At the PBE+U level, CsCo2F5 (cesium cobalt fluoride) (Imma) shows a volume of 17 Å³ per atom.